initially bare monoclinic HfO2(-111), then modified (added HF: 0.8 per nm²), recoil ejection of Hf from the surface, kick along the outward normal to the Hf atom, which has 6 Hf-O and 1 Hf-F bonds to the surface and lies 1.71 Å below the highest atom, 1.31 nm² cell at 0 K
functional: r2SCAN molecular dynamics
remark: not checked against measurements
est. post-escape outward K.E. of HfFO(OH) (recoil energy 25.3 eV): 1.52 eV
est. post-escape outward K.E. of HfFO(OH) (recoil energy 25.54 eV): 1.80 eV
est. post-escape outward K.E. of HfFO(OH) (recoil energy 36.83 eV): 13.54 eV